Simulation summary

formula; symmetry; case; lab value; theory; remark; heat of formation [eV per atom]
tetragonal Be1 Mg1 P4 Si2; #82; -; -; DFT-HSE06; -; -0.42
La6In2Al; P-62m; -; -; DFT (LDA); doubtful: it includes the strain energy of another functional's geometry; -0.31
orthorhombic Ag2 Cd1 S4 Si1; #31; -; -; OFR2; doubtful: it includes the strain energy of another functional's geometry; -0.52
orthorhombic O3 Si1 Zn1; #62; -; O3 Si1 Zn1 (phase not stated): formation enthalpy -1232 kJ/mol (298 K); PBEsol+D3(BJ); doubtful: it includes the strain energy of another functional's geometry; -2.18
orthorhombic As3 Ga6 P2 Sb1; #25; -; -; DFT-PBEsol; -; -0.29
tetragonal Co2 Ga1 Zn2; #127; -; -; PET-OMat-S (machine-learned potential); -; -0.07
Fe8Si; I4/mmm; -; -; rMS-RPBEl; doubtful: it includes the strain energy of another functional's geometry; 0.07
NbFeSe2; P21/c; sheet, 1 layer; -; MACE-MPA-0 (machine-learned potential); doubtful: it includes the strain energy of another functional's geometry; -0.51
orthorhombic Al1 Ga2 Hf3 Ni1 Ru2; #38; -; -; PET-OMat-S (machine-learned potential); -; -0.62
trigonal Al2 In2 N3 P1; #156; -; -; TM; doubtful: it includes the strain energy of another functional's geometry; -0.42
tetragonal Pd2 Sn2 Y1; #129; -; -; DFT-HSE06; doubtful: it includes the strain energy of another functional's geometry; -0.87
monoclinic Bi2 La2 O4 Se1 Te1; #6; -; -; DFT-PBEsol; -; -2.02
Hf2Au3Cu; P4mm; -; -; r²SCAN+rVV10; -; -0.48
monoclinic ordered WAl₀.₅Ga₀.₅Se₄; #8; -; -; DFT-r2SCAN; -; -0.45
monoclinic B1 C2 Fe3 Sc6 Zn3; #12; -; -; SevenNet-l3i5 (machine-learned potential); -; -0.36
hexagonal Ga2 Mg1; #194; -; Ga2 Mg1 (phase not stated): formation enthalpy -27.72 kJ/mol, or -0.09575 eV/atom (derived from measured fusion and liquid mixing enthalpies, fusion and mixing calorimetry); optB86b-vdW; doubtful: it includes the strain energy of another functional's geometry; -0.14
rhombohedral In1 Pd4 Sc2 Y1; #166; -; -; DFT-r2SCAN; -; -0.87
cubic Pd1 Pt1 Sc1 Zr1; #216; -; -; DFT-HSE06; doubtful: it includes the strain energy of another functional's geometry; -1.06
monoclinic S4 V3; #12; -; -; DFT-r2SCAN; doubtful: the run may have ended in a false, metastable or unconverged electronic or spin state; -1.22
tetragonal Mo1 Nb2 Ni1; #123; -; -; DFT-HSE06; doubtful: it includes the strain energy of another functional's geometry; -0.07
triclinic Bi3 In3 S5 Se3; #1; -; -; DFT (LDA); doubtful: it includes the strain energy of another functional's geometry; -0.46
tetragonal Hf3 Se2; #139; atomically thin sheet, 1 layer; -; PET-OMat-S (machine-learned potential); doubtful: it includes the strain energy of another functional's geometry; -0.89
HfGe2BiO8; I-4m2; -; -; DFT (LDA); doubtful: it includes the strain energy of another functional's geometry; -2.18
tetragonal Al5 Ni4 Ti1; #123; -; -; r²SCAN+rVV10; doubtful: it includes the strain energy of another functional's geometry; -0.63